FeIr8 (I4/mmm) was studied in DFT-r2SCAN, where its Fe 3d projected DOS at the Fermi level (states/eV per Fe atom) equals 0.50 and its Ir 5d projected DOS at the Fermi level (states/eV per Ir atom) equals 0.86.
Mg2Pd8Si (Immm) was studied in DFT-r2SCAN, where its Pd 4d projected DOS at the Fermi level (states/eV per Pd atom) equals 0.21 and its Si 3p projected DOS at the Fermi level (states/eV per Si atom) equals 0.38.
Within DFT-r2SCAN, Ba5Au2Sn (I4/mcm) is found to have a Ba 5d projected DOS at the Fermi level (states/eV per Ba atom) of 0.82, an Au 5d projected DOS at the Fermi level (states/eV per Au atom) of 0.033, a Sn 5s projected DOS at the Fermi level (states/eV per Sn atom) of 0.011 and a Sn 5p projected DOS at the Fermi level (states/eV per Sn atom) of 0.66.
Cr3NiRh6 (P2_1/m) was studied in DFT-r2SCAN, where its Cr 3d projected DOS at the Fermi level (states/eV per Cr atom) equals 0.86, its Ni 3d projected DOS at the Fermi level (states/eV per Ni atom) equals 1.11 and its Rh 4d projected DOS at the Fermi level (states/eV per Rh atom) equals 0.80.
Ba2RuAuN (P4/mmm) was studied in r2SCAN+rVV10, where its Ba 5d projected DOS at the Fermi level (states/eV per Ba atom) equals 0.43, its Ru 4d projected DOS at the Fermi level (states/eV per Ru atom) equals 0.59, its Au 5d projected DOS at the Fermi level (states/eV per Au atom) equals 0.024 and its N 2p projected DOS at the Fermi level (states/eV per N atom) equals 0.21.
La6SnAs2Se3 (C2/m) was studied in r2SCAN+rVV10, where its La 5d projected DOS at the Fermi level (states/eV per La atom) equals 0.50, its La 4f projected DOS at the Fermi level (states/eV per La atom) equals 0.084, its Sn 5s projected DOS at the Fermi level (states/eV per Sn atom) equals 0.001, its Sn 5p projected DOS at the Fermi level (states/eV per Sn atom) equals 0.23, its As 4s projected DOS at the Fermi level (states/eV per As atom) equals 0.001 and its As 4p projected DOS at the Fermi level (states/eV per As atom) equals 0.061.
Y2FeCuC (P4/mmm) was studied in DFT-r2SCAN, where its Y 4d projected DOS at the Fermi level (states/eV per Y atom) equals 0.50, its Fe 3d projected DOS at the Fermi level (states/eV per Fe atom) equals 0.39, its Cu 3d projected DOS at the Fermi level (states/eV per Cu atom) equals 0.075 and its C 2p projected DOS at the Fermi level (states/eV per C atom) equals 0.061.
Within DFT-r2SCAN, Ti2Co2Pt (P4/mbm) is found to have a Ti 3d projected DOS at the Fermi level (states/eV per Ti atom) of 0.69, a Co 3d projected DOS at the Fermi level (states/eV per Co atom) of 0.33 and a Pt 5d projected DOS at the Fermi level (states/eV per Pt atom) of 0.14.
Within DFT-r2SCAN, Ca2ZnGa3 (Fmmm) is found to have a Ca 3d projected DOS at the Fermi level (states/eV per Ca atom) of 0.33, a Zn 3d projected DOS at the Fermi level (states/eV per Zn atom) of 0.008, a Ga 4s projected DOS at the Fermi level (states/eV per Ga atom) of 0.012 and a Ga 4p projected DOS at the Fermi level (states/eV per Ga atom) of 0.36.
Y6Bi5Sb (C2/m) was studied in r2SCAN+rVV10, where its Y 4d projected DOS at the Fermi level (states/eV per Y atom) equals 0.15, its Bi 6s projected DOS at the Fermi level (states/eV per Bi atom) equals 0.00, its Bi 6p projected DOS at the Fermi level (states/eV per Bi atom) equals 0.086, its Sb 5s projected DOS at the Fermi level (states/eV per Sb atom) equals 0.00 and its Sb 5p projected DOS at the Fermi level (states/eV per Sb atom) equals 0.072.
SrZr4Te8 (C2/m) was studied in r2SCAN+rVV10, where its Sr 4d projected DOS at the Fermi level (states/eV per Sr atom) equals 0.16, its Zr 4d projected DOS at the Fermi level (states/eV per Zr atom) equals 1.04, its Te 5s projected DOS at the Fermi level (states/eV per Te atom) equals 0.004 and its Te 5p projected DOS at the Fermi level (states/eV per Te atom) equals 0.11.
Within r2SCAN+rVV10, La4GaSbO (Cmcm) is found to have a La 5d projected DOS at the Fermi level (states/eV per La atom) of 0.81, a La 4f projected DOS at the Fermi level (states/eV per La atom) of 0.10, a Ga 4s projected DOS at the Fermi level (states/eV per Ga atom) of 0.018, a Ga 4p projected DOS at the Fermi level (states/eV per Ga atom) of 0.58, a Sb 5s projected DOS at the Fermi level (states/eV per Sb atom) of 0.005 and a Sb 5p projected DOS at the Fermi level (states/eV per Sb atom) of 0.079.
TiNiIr2 (P4/mmm) was studied in DFT-r2SCAN, where its Ti 3d projected DOS at the Fermi level (states/eV per Ti atom) equals 0.23, its Ni 3d projected DOS at the Fermi level (states/eV per Ni atom) equals 0.51 and its Ir 5d projected DOS at the Fermi level (states/eV per Ir atom) equals 0.60.
Within DFT-r2SCAN, ErPdAs (Pnma) is found to have an Er 5d projected DOS at the Fermi level (states/eV per Er atom) of 0.031, a Pd 4d projected DOS at the Fermi level (states/eV per Pd atom) of 0.005, an As 4s projected DOS at the Fermi level (states/eV per As atom) of 0.00 and an As 4p projected DOS at the Fermi level (states/eV per As atom) of 0.004.
La4Au2O (Cmce) was studied in DFT-r2SCAN, where its La 5d projected DOS at the Fermi level (states/eV per La atom) equals 1.09, its La 4f projected DOS at the Fermi level (states/eV per La atom) equals 0.11, its Au 5d projected DOS at the Fermi level (states/eV per Au atom) equals 0.098 and its O 2p projected DOS at the Fermi level (states/eV per O atom) equals 0.035.
Within DFT-r2SCAN, Ba5Sn4 (C2/m) is found to have a Ba 5d projected DOS at the Fermi level (states/eV per Ba atom) of 0.20, a Sn 5s projected DOS at the Fermi level (states/eV per Sn atom) of 0.009 and a Sn 5p projected DOS at the Fermi level (states/eV per Sn atom) of 0.11.
Within DFT-r2SCAN, Sc3Zn11 (Immm) is found to have a Sc 3d projected DOS at the Fermi level (states/eV per Sc atom) of 1.23 and a Zn 3d projected DOS at the Fermi level (states/eV per Zn atom) of 0.010.
FeNiP (I-4m2) was studied in DFT-r2SCAN, where its Fe 3d projected DOS at the Fermi level (states/eV per Fe atom) equals 0.71, its Ni 3d projected DOS at the Fermi level (states/eV per Ni atom) equals 0.39 and its P 3p projected DOS at the Fermi level (states/eV per P atom) equals 0.16.
Zr3Rh2Ag (P4/mmm) was studied in DFT-r2SCAN, where its Zr 4d projected DOS at the Fermi level (states/eV per Zr atom) equals 1.10, its Rh 4d projected DOS at the Fermi level (states/eV per Rh atom) equals 0.52 and its Ag 4d projected DOS at the Fermi level (states/eV per Ag atom) equals 0.12.
Sc2MgHf2 (P-3m1) was studied in DFT-r2SCAN, where its Sc 3d projected DOS at the Fermi level (states/eV per Sc atom) equals 0.71 and its Hf 5d projected DOS at the Fermi level (states/eV per Hf atom) equals 0.66.
Zr2Pt9Ga (P4/mmm) was studied in DFT-r2SCAN, where its Zr 4d projected DOS at the Fermi level (states/eV per Zr atom) equals 0.083, its Pt 5d projected DOS at the Fermi level (states/eV per Pt atom) equals 0.38, its Ga 4s projected DOS at the Fermi level (states/eV per Ga atom) equals 0.008 and its Ga 4p projected DOS at the Fermi level (states/eV per Ga atom) equals 0.063.
RhIrAl2 (P4/mmm) was studied in DFT-r2SCAN, where its Rh 4d projected DOS at the Fermi level (states/eV per Rh atom) equals 0.53, its Ir 5d projected DOS at the Fermi level (states/eV per Ir atom) equals 0.33 and its Al 3p projected DOS at the Fermi level (states/eV per Al atom) equals 0.12.
Within DFT-r2SCAN, La4Zn7Ge6 (C2/m) is found to have a La 5d projected DOS at the Fermi level (states/eV per La atom) of 0.78, a La 4f projected DOS at the Fermi level (states/eV per La atom) of 0.085, a Zn 3d projected DOS at the Fermi level (states/eV per Zn atom) of 0.011, a Ge 4s projected DOS at the Fermi level (states/eV per Ge atom) of 0.014 and a Ge 4p projected DOS at the Fermi level (states/eV per Ge atom) of 0.21.
Within DFT-r2SCAN, BaPdZnAl (R3m) is found to have a Ba 5d projected DOS at the Fermi level (states/eV per Ba atom) of 1.09, a Pd 4d projected DOS at the Fermi level (states/eV per Pd atom) of 0.23, a Zn 3d projected DOS at the Fermi level (states/eV per Zn atom) of 0.013 and an Al 3p projected DOS at the Fermi level (states/eV per Al atom) of 0.75.